Simulation summary

* RbAu(SeO4)2 in C2/m, at 300 K: r2SCAN median lifetime (heat carriers along the best direction) 1.9 ps
* Bi (0001) on a C-terminated WC (0001) substrate: r2SCAN+rVV10 work of adhesion (at most twice the metal's surface energy) 0.54 J/m²
* Zn2Cd3TeSe4 in Imm2: HSE06+SOC undoped conductivity over relaxation time (600 K) 3.3e-05 ×10¹⁸ per Ω m s
* NpCrK2Te4 in P2/m: r2SCAN+rVV10 energy above hull 69 meV/atom
* Al16Ir7Ti6 in Fm-3m: r2SCAN lowest plasmon 19.41 eV
* BiRhSr2N in P4/mmm: r2SCAN+rVV10 daylight through a 10 nm film 46 %
* Ga2Au2Ca in I4/mmm: r2SCAN quadrupole coupling size (Au) 19.2 MHz, highest NQR line (Au) 9.61 MHz
* AuCrTi2 in P4/mmm: r2SCAN magnon bandwidth 467 meV
* BiCa2F in P2_1/c, V_F: HSE06 transition level above valence band (+1/0) 0.61 eV, transition level below conduction band (+1/0) 0.95 eV
* Pm-3m YZn(100) on I4mm Pb2ZrTiO6(110) [perovskite (100)]: r2SCAN+rVV10 with HSE06 band edges (remark: this method failed a lab check: a barrier's change between two metals on one substrate) electron barrier 0.00 eV, hole barrier 3.11 eV
* TaCrO4 in Cmmm: r2SCAN+SOC magnetic anisotropy constant 0.16 MJ/m³, magnetic anisotropy energy 0.063 meV per magnetic atom
* CeCl2F in C2/c: HSE06 computed least direct gap 4.76 eV
* KAlP4O12 in C2/m, at 300 K: r2SCAN median lifetime (heat carriers along the worst direction) 1.7 ps
* HgN2F2 in C2/m: r2SCAN+rVV10 field gradient Vzz (Hg) 21.5 ×10²¹ V/m², field gradient's asymmetry (Hg) 0.07, quadrupole coupling size (Hg) 202 MHz, highest NQR line (Hg) 101 MHz
* orthorhombic TlI (010)/cubic SiC2N4 (111) heterojunction: r2SCAN+rVV10 with HSE06 band edges (remark: this method missed its lab check) conduction offset (film less substrate) -2.30 eV
* Y2C3N6 in C2/m, Y_i: r2SCAN with HSE06 band edges transition level above valence band (+2/+1) 2.61 eV, transition level below conduction band (+2/+1) 0.96 eV